Q: What does detailed balance with unit sticking on r2SCAN+rVV10//rev-vdW-DF2 give for the AlH₃(N(CH₃)₃) adsorbate on Rh(111) (remark: the same calculation in rev-vdW-DF2 missed its lab check on binding energies; the slab's lower magnetic state isn't used)?
A: The common logarithm of the desorption rate coefficient k_des in s⁻¹ at 200 °C is -31.7, the common logarithm of the desorption rate coefficient k_des in s⁻¹ at 300 °C is -23.3 and the common logarithm of the desorption rate coefficient k_des in s⁻¹ at 400 °C is -17.4.

Task: estimate the PBEsol result for the band of the C-C stretch of CH bonded to two C and Ru (mixed with the bend of CH bonded to two C and Ru; the lower in wavenumber of 2 such; 2 modes per cell) at the reacting site after the step O-H* + Ru(EtCp)(dmpd) → O-Ru(EtCp)* + Hdmpd (dmpd = 2,4-dimethylpentadienyl) on alpha-cristobalite SiO₂ (101) surface carrying 4.9 × 10¹⁴ single silanols/cm² (1.6 nm² per periodic cell) (remark: such values missed their lab check in r2SCAN+rVV10; the product may have lower forms).
Answer: intensity-weighted centroid of the harmonic frequencies 1342 cm⁻¹

Task: estimate the r²SCAN result for an In atom (bonded to 4 O; to 5 O without the defect; 2.54 Å from the defect) at an O vacancy (charge +2; the missing O was bonded to 1 In, 1 Ga and 1 Zn; nearest metals In at 2.5 Å, Zn at 2.7 Å, Ga at 2.8 Å, Zn at 3.0 Å and In at 3.1 Å) in amorphous InGaZnO₄ with a low mass density of 5.24 g cm⁻³ (remark: such values missed their lab check, which had only other elements; a learned potential made the glass).
Answer: C_Q(¹¹⁵In) -247 MHz and quadrupolar asymmetry parameter ηQ 0.76

Q: What does r2SCAN+rVV10//rev-vdW-DF2 give for the reaction H2* → 2 H* on Si-terminated HfSi(210) (axes b < c < a) (remark: the same calculation in rev-vdW-DF2 missed its lab check)?
A: The energy barrier for the surface reaction from the adsorbed initial state is 0.61 eV and the ETS relative to the gas-phase reactant is 0.17 eV.

Q: What does r2SCAN with spin–orbit coupling + Boltzmann transport with a constant relaxation time give for B1 hafnium nitride (structure optimized with r2SCAN) (remark: the same calculation in r2SCAN missed its lab check on Hall coefficients for a constant mean free path)?
A: The normal Hall coefficient at 295 K (low field, negative for n-type conduction) is -1.20 ×10⁻¹⁰ m³/C.

Q: What does PBEsol give for Nb_Cu in Cu (copper) (remark: this method missed its lab check)?
A: The V_rel is 7.7 Å3, the slope of the defect formation energy versus biaxial strain in the (111) plane (tensile positive) is -104 meV/% and the formation energy change per unit tensile strain under [100] uniaxial stress is -14 meV/%.

Q: What does rev-vdW-DF2 give for the band of the O-H stretch of hydrogen-bonded OH bonded to two Hf (4 modes per cell) on aminated monoclinic HfO2(001), with 3.8 bridging NH2 and 3.8 bridging OH per nm² (1.1 nm² per periodic cell) (remark: such values missed their lab check in r2SCAN+rVV10)?
A: The intensity-weighted centroid of the harmonic frequencies is 2888 cm⁻¹.

Task: estimate the harmonic transition-state theory on optB88-vdW//rev-vdW-DF2 result for the reaction Ru(chd)(CO)3* → Ru(CO)3* + chd* on Ru(10-11) (chd: 1,3-cyclohexadiene) (remark: the same calculation in rev-vdW-DF2 missed its lab check on barriers; a ligand is bound by another atom than usual; the saddle has no imaginary mode on a rigid slab; the barrier may be too low, as DFT didn't follow the whole path; an earlier saddle may be higher).
Answer: log10 of the reverse rate constant in s⁻¹ at 300 °C, per site at unit coverages 8.0

Q: What does transition-state theory on r2SCAN+rVV10 give for MoO2Cl2 adsorbed on a full inhibitor layer of methoxytrimethylsilane (bound by SiMe3(OMe) → SiC4H11O* + ½ H2; 2.6 per nm²), less one molecule per cell, on Mo (110), bare (in-plane cell area 1.54 nm²) (remark: not checked against measurements; with estimated vibrations)?
A: The Ea(molecular desorption, 400 °C) in the Arrhenius rate law is 5.41 eV, the log10 of the prefactor of molecular desorption in s⁻¹ at 400 °C is 18.2, the log10(k_des/s⁻¹) for molecular desorption at 250 °C is -34.0, the log10(k_des/s⁻¹) for molecular desorption at 400 °C is -22.3 and the log10(k_des/s⁻¹) for molecular desorption at 550 °C is -15.0.

Task: estimate the ωB97M-V//r2SCAN+rVV10 result for TaCl5 adsorbed on Si0.5Ge0.5(100)-(2×1), with one H on each dimer atom (coverage 0.82 per nm², intact) (remark: not checked against measurements; one random arrangement of the alloy).
Answer: adsorbate binding energy Eb (more negative = stronger binding) -0.89 eV

Task: estimate the r2SCAN+rVV10 result for the reaction C2H2(g) → C2H2* (addition to dangling bonds; one C atom bonds to each site) at two neighbouring rebonded atoms at a step's foot (bare Si and bare Si) on otherwise H-covered Si(001)-(2×1) with SB steps (rebonded) (in-plane supercell area 4.73 nm²).
Answer: distance between C and Si at the transition state, the shorter of two bonds the reaction forms 1.92 angstrom, distance between C and Si at the transition state, the longer of two bonds the reaction forms 3.14 angstrom and νi(TS), lower bound 470 cm⁻¹

Task: estimate the r2SCAN+rVV10 result for AsH₃ adsorbed on the clean Ir(111) surface (coverage 0.98 per nm², reacted: split into As (on Ir) and 3 × H (on Ir), 3 As-H bonds opened) (remark: this method missed its lab check; other products may be lower).
Answer: energy change on reactive adsorption of the gas-phase molecule (negative if exothermic) -4.06 eV